BAs, O migration by the interstitial mechanism, zinc-blende, charge 0; r2SCAN (remark: this method missed its lab check); activation energy for 3D migration: 2.47 eV
aluminum nitride, migration of the Ag interstitial, 1+ charge state; r2SCAN (remark: this method missed its lab check); E$_{m}$ in the (0 0 1) plane: 0.91 eV
Al2O3, Hf migration by the interstitial mechanism, corundum, charge +2; RPA+ on r2SCAN's orbitals (remark: this method missed its lab check); energy barrier to migration along [0 0 1]: 2.85 eV
SnO2 in P42/mnm, Mn migration by the interstitial mechanism, rutile, charge +2, unpaired electrons: 5; HSE06; migration energy (E$_{m}$) parallel to [0 0 1]: 0.15 eV
HfSiO4 in I41/amd, Mn migration by the interstitial mechanism, zircon-type, charge 0, unpaired electrons: 3; HSE06; migration energy (E$_{m}$) parallel to [0 0 1]: 0.06 eV
GaSb, K migration by the interstitial mechanism, zinc-blende, charge +1; RPA+ on r2SCAN's orbitals; activation energy for 3D migration: 1.48 eV
gallium arsenide, migration of the Hf interstitial, 2+ charge state, unpaired electrons: 2; HSE06 (remark: The search reached its limit of time before it had tried every likely hop, so a lower path is likelier than usual; If the spin changes on the way, to 0 unpaired electrons, the barrier in r2SCAN could be as low as 0.98 eV; If the spin changes on the way, to 0 unpaired electrons, the barrier in HSE06 could be as low as 1.01 eV); migration barrier for 3D diffusion: 1.77 eV
β-gallium oxide, migration of the As interstitial, 5+ charge state; r2SCAN (remark: r2SCAN's barrier changed by +0.31 eV from the smaller supercell to the larger, so it may not be converged in the cell's size; In r2SCAN a form with the displaced host atom further from the guest, or the host further rearranged, lies up to 0.4 eV below the lowest compact form; this method missed its lab check); energy barrier to migration along [0 0 1]: 1.36 eV
zinc-blende ZnS, Zn-vacancy-assisted migration of Zn-site Sc, 1- charge state; HSE06; migration barrier for 3D diffusion: 1.40 eV; highest solute-jump saddle-point energy E$_{sp}$: 0.48 eV
orthorhombic disilicon dinitride oxide, migration of the Cl interstitial, 1+ charge state; CCSD(T) embedded in RPA+ (remark: this method missed its lab check); energy barrier to migration along [0 0 1]: 0.85 eV
rock-salt rubidium chloride, vacancy-mediated Rb self-diffusion, 1- charge state; CCSD(T) embedded in RPA+; migration energy for a nearest-neighbour jump of 4.68 Å: 0.68 eV
zinc telluride, migration of the Mg interstitial, 2+ charge state; r2SCAN; migration barrier for 3D diffusion: 0.61 eV
ordered inverse spinel zinc orthotitanate, vacancy-mediated O self-diffusion, ion charge: -2, path: the easiest; HSE06 on a learned potential's paths; migration energy ΔE$_{m}$: 0.89 eV
Si in Fd-3m, Ca migration by the interstitial mechanism, diamond-cubic, charge +2; HSE06; migration barrier for 3D diffusion: 1.64 eV
ordered zinc-blende In$_{0.5}$Ga$_{0.5}$As, migration of the Cu interstitial, 1+ charge state; HSE06 (remark: The lowest form's or the saddle's largest moves, in the smaller cell and then in HSE06, add up to over 0.8 Å, so HSE06's value is less sure); E$_{m}$ in the (0 0 1) plane: 0.32 eV
ZnSe, P migration by the interstitial mechanism, zinc-blende, charge -1; RPA+ on r2SCAN's orbitals (remark: this method missed its lab check); activation energy for 3D migration: 0.76 eV